[Mn(H2PO4)(OH)(H2O)4]⁺ dissolved in water, octahedral, quintet, ligand bound by 1 phosphoryl O, protonated at phosphoryl O ×2; ligand, in any protonation state: phosphate
functional: B3LYP-D4/C-PCM with no outer waters
bond length from Mn to the ligand's phosphoryl O: 1.923 Å
bond length from Mn to hydroxide: 1.805 Å
shortest bond length from Mn to water: 2.065 Å
longest bond length from Mn to water: 2.256 Å